Computed values

Compound; Space group; Method; Remark; Formation energy referenced to the Cmcm phases of CaPtO3 and CaSnO3 [meV atom⁻¹]
Ca2 O6 Pt1 Sn1; No. 12; HSE06; doubtful: it includes the strain energy of another functional's geometry; 8.192